Computed values

When a Cl atom (in Cl3Hf; bonded to Hf; Cl-Hf 2.36 Å) of the adsorbed product of the step O-H* + HfCl4 → O-HfCl3* + HCl on OH-terminated amorphous Al2O3 (7.2 OH nm⁻²) (coverage 0.90 per nm²) is calculated with HSE06 ΔSCF on r2SCAN+rVV10 geometries (remark: its lab check passed, but had no case like this; one small patch, and a learned potential made the glass; the surface is metastable, as it has a lower form; the product may have lower forms), the BE(Cl 2p3/2) relative to E_vac of the surface prior to adsorption (single-line experimental calibration) is 203.31 eV.